Calculated properties

1. CsAu2 in Pmma: r2SCAN, from the optical spectrum free-carrier plasma energy 4.57 eV
2. Ba2TiNb2WO12 in P1, (110)-oriented surface: r2SCAN+rVV10 surface energy 1.17 J/m2
3. MgTiN2 in R-3m: r²SCAN modulus of rigidity 170.2 GPa, Young's modulus (Y) 405 GPa
4. MnPtO4 in P21212: r2SCAN+U density 8.69 g cm⁻³, formation energy ΔE_cp relative to the most competing phases 9 meV per atom